Compound; Space group; Method; Heat of formation [eV atom⁻¹]
Al8AuPt3; Pm-3m; LDA; -0.8
Hg4Mg3S5Se2; R3m; MACE-MPA-0 (machine-learned potential); -0.6